1. HfO₆RuSr₂ (space group C2/m, #12): MACE-MPA-0 (machine-learned potential) Hill shear modulus 53.43 GPa, Young's modulus (Voigt–Reuss–Hill average) 144.0 GPa